Simulation summary

Q: What does GGA-PBE give for Sc2In3AlN6 in Cm (-1.2% biaxial strain in the (001) plane)?
A: The cell length a is 16.52 Å, the lattice constant b is 3.179 Å, the lattice parameter c is 5.624 Å, the theoretical density is 6.476 g/cm3, the average nearest-neighbor distance ⟨d<sub>NN</sub>⟩ is 2.206 Å and the smallest first-neighbour distance of scandium is 2.193 Å.